Simulation summary

Task: estimate the PBEsol result for Ge1 Ni3 Pt3 Si5 (space group #6) (+2.4% [010]/[001] shear strain).
Answer: average nearest-neighbor distance 2.388 angstrom, shortest center-to-vertex distance in the Si coordination polyhedron 2.324 angstrom and d_max from Si to its first coordination shell 3.063 angstrom

Task: estimate the rev-vdW-DF2 result for the tin copper oxide Sn₅Cu₃O₈ (space group #99) (biaxially strained by -2.25% in the (001) plane, cell otherwise fixed).
Answer: average nearest-neighbor distance 2.093 angstrom, shortest center-to-vertex distance in the O coordination polyhedron 1.920 angstrom and d_max from O to its first coordination shell 2.238 angstrom

Task: estimate the PBEsol result for PdNiGe2 (space group Pmn21) (-3.6% biaxial strain in the (001) plane, other dimensions held).
Answer: average nearest-neighbor distance 2.360 angstrom, shortest center-to-vertex distance in the Ge coordination polyhedron 2.351 angstrom and d_max from Ge to its first coordination shell 2.746 angstrom

Q: What does PBEsol give for B2 ScRu (space group #221) (biaxially strained by +3% in the (111) plane, cell otherwise fixed)?
A: The average nearest-neighbor distance is 2.744 angstrom, the shortest center-to-vertex distance in the Sc coordination polyhedron is 2.744 angstrom and the d_max from Sc to its first coordination shell is 2.818 angstrom.

Task: estimate the PBEsol result for a sheet of Hf4P2Se3OCl2.
Answer: average nearest-neighbor distance 2.403 angstrom, vertical distance between the top and bottom atoms 3.213 angstrom, a-axis lattice constant 7.149 angstrom, unit cell dimension b 12.46 angstrom and average O-site bond length (3 nearest neighbors) 2.119 angstrom

Q: What does PBE give for H3 Na1 O1 V1 (space group #2) (with the lattice vectors of NaNbOH₃)?
A: The average nearest-neighbor distance is 1.887 angstrom and the average V-site bond length (6 nearest neighbors) is 1.820 angstrom.

Q: What does PBEsol give for intermetallic GaAlBi₂ (space group #156) (-4.5% strain along [0001], no Poisson relaxation)?
A: The average nearest-neighbor distance is 2.692 angstrom, the shortest center-to-vertex distance in the Ga coordination polyhedron is 2.685 angstrom and the d_max from Ga to its first coordination shell is 2.712 angstrom.

Task: estimate the PBE+D3(BJ) result for the zirconium telluride ZrTe₂ (space group #164) (biaxially strained by +3% in the (0001) plane, cell otherwise fixed).
Answer: average nearest-neighbor distance 2.910 angstrom, shortest center-to-vertex distance in the Zr coordination polyhedron 2.910 angstrom and d_max from Zr to its first coordination shell 2.910 angstrom

Q: What does PBEsol give for As1 Ni2 P1 (space group #12) (biaxially strained by +2.4% in the (100) plane, cell otherwise fixed)?
A: The average nearest-neighbor distance is 2.312 angstrom, the shortest center-to-vertex distance in the Ni coordination polyhedron is 2.253 angstrom and the d_max from Ni to its first coordination shell is 2.711 angstrom.

Q: What does PBE+D3(BJ) give for Hf3 S4 Se2 (space group #164) (+0.75% [0001]/[11̄00] shear strain)?
A: The average nearest-neighbor distance is 2.583 angstrom, the shortest center-to-vertex distance in the Se coordination polyhedron is 2.653 angstrom and the d_max from Se to its first coordination shell is 2.654 angstrom.

Task: estimate the PBEsol result for intermetallic Cu₂AgIn (space group #216) (with the lattice vectors of Li₂AgIn).
Answer: average nearest-neighbor distance 2.807 angstrom and average Cu-site bond length (8 nearest neighbors) 2.807 angstrom

Task: estimate the PBEsol result for the molybdenum indium selenide Mo₃InSe₃ (space group #176) (biaxially strained by -3% in the (0001) plane, cell otherwise fixed).
Answer: average nearest-neighbor distance 2.668 angstrom, shortest center-to-vertex distance in the Mo coordination polyhedron 2.580 angstrom and d_max from Mo to its first coordination shell 2.711 angstrom

Q: What does PBEsol give for C2 Si1 Ta1 (space group #186) (+5.4% [11̄00]/[112̄0] shear strain)?
A: The average nearest-neighbor distance is 1.942 angstrom, the shortest center-to-vertex distance in the C coordination polyhedron is 1.901 angstrom and the d_max from C to its first coordination shell is 2.153 angstrom.

Task: estimate the PBE result for bcc Ta (+3.38% [110]/[001] shear strain).
Answer: average nearest-neighbor distance 2.829 angstrom, shortest center-to-vertex distance in the Ta coordination polyhedron 2.829 angstrom and d_max from Ta to its first coordination shell 2.920 angstrom

Task: estimate the PBE result for Li2TaNbO6 (space group R-3) (+4.5% uniaxial strain along [0001], other dimensions held).
Answer: average nearest-neighbor distance 2.023 angstrom, shortest center-to-vertex distance in the Ta coordination polyhedron 2.022 angstrom and d_max from Ta to its first coordination shell 2.022 angstrom

Task: estimate the PBEsol result for a two-dimensional crystal of Re1 Se1 Te1 (remark: doubtful: the cell's symmetry or starting geometry may have kept it from a lower structure).
Answer: average nearest-neighbor distance 2.559 angstrom, vertical distance between the top and bottom atoms 3.195 angstrom, a-axis lattice constant 3.516 angstrom and average Re-site bond length (6 nearest neighbors) 2.585 angstrom

Q: What does PBEsol give for collapsed tetragonal CaFe₂As₂ (biaxially strained by -2.4% in the (110) plane, cell otherwise fixed)?
A: The average nearest-neighbor distance is 2.414 angstrom, the shortest center-to-vertex distance in the As coordination polyhedron is 2.261 angstrom and the d_max from As to its first coordination shell is 2.261 angstrom.

Task: estimate the r²SCAN result for HfV3C4 (space group C2/m) (on the lattice of HfTi3C4).
Answer: average nearest-neighbor distance 2.101 angstrom and average V-site bond length (6 nearest neighbors) 2.185 angstrom

Task: estimate the PBE result for the hafnium carbide HfC (space group #225) (with the lattice vectors of TaC).
Answer: average nearest-neighbor distance 2.239 angstrom and average Hf-site bond length (6 nearest neighbors) 2.239 angstrom

Task: estimate the PBEsol result for BaSrZr2O6 (space group Amm2) (+1.12% shear strain between [100] and [010]).
Answer: average nearest-neighbor distance 2.212 angstrom, shortest center-to-vertex distance in the Ba coordination polyhedron 2.900 angstrom and d_max from Ba to its first coordination shell 3.026 angstrom

Task: estimate the PBEsol result for Ga3P2As (space group P3m1) (on the lattice of Al3P2As).
Answer: average nearest-neighbor distance 2.379 angstrom and average Ga-site bond length (4 nearest neighbors) 2.398 angstrom

Q: What does PBEsol give for intermetallic MgCuZn (space group #74) (biaxially strained by +1.6% in the (001) plane, cell otherwise fixed)?
A: The average nearest-neighbor distance is 2.646 angstrom, the shortest center-to-vertex distance in the Mg coordination polyhedron is 2.905 angstrom and the d_max from Mg to its first coordination shell is 3.134 angstrom.

Task: estimate the PBE result for the neodymium palladium oxide Nd₂PdO₄ (space group #139) (with the lattice vectors of Nd₂CuO₄).
Answer: average nearest-neighbor distance 2.034 angstrom and average Pd-site bond length (4 nearest neighbors) 1.884 angstrom

Task: estimate the PBE result for Ti2SiGe (space group Pmmm) (+3% biaxial strain in the (001) plane, other dimensions held).
Answer: average nearest-neighbor distance 2.713 angstrom, shortest center-to-vertex distance in the Si coordination polyhedron 2.713 angstrom and d_max from Si to its first coordination shell 2.962 angstrom